Calculated properties

With Boltzmann equation in the hybrid HSE06, we obtain for corundum-type Mg4Nb2O9 a HSE06 BTE fraction of phonon thermal conductivity arising from intermode tunneling at 300 K of 9.29 %, a highest-to-lowest directional ratio of lattice thermal conductivity κ_l at 300 K obtained by solving the BTE with HSE06 of 1.08, a HSE06-BTE phonon thermal conductivity at 300 K, minimised over all directions of 6.92 W/m-K, a mean relative phonon linewidth at 300 K (HSE06) of 1.9 % and an orientation-averaged phonon thermal conductivity at 300 K calculated with the HSE06 hybrid functional of 7.1 W/m-K.
Calculations on nordenskiöldine (CaSn(BO3)2) with Boltzmann equation in the hybrid HSE06 yield a HSE06 BTE fraction of phonon thermal conductivity arising from intermode tunneling at 300 K of 2.25 %, a highest-to-lowest directional ratio of lattice thermal conductivity κ_l at 300 K obtained by solving the BTE with HSE06 of 1.76, a HSE06 lattice thermal conductivity along the least conductive direction at 300 K of 7.21 W/m-K, a mode-averaged relative phonon linewidth ⟨Γ/ω⟩ (HSE06 + BTE, 300 K) of 1.24 % and a HSE06-BTE ⟨κ_l⟩ at 300 K of 10.84 W/m-K.
Calculations on Ca2V3O8 (C2/m) with Boltzmann equation in the hybrid HSE06 yield a HSE06 BTE fraction of phonon thermal conductivity arising from intermode tunneling at 300 K of 12.45 % and a mode-averaged relative phonon linewidth ⟨Γ/ω⟩ (HSE06 + BTE, 300 K) of 4.16 %.
With Boltzmann equation in the hybrid HSE06, we obtain for BaSr2Y2Cu2PtO10 (Cm) a HSE06 BTE fraction of phonon thermal conductivity arising from intermode tunneling at 300 K of 24.78 % and a mean relative phonon linewidth at 300 K (HSE06) of 4.0 %.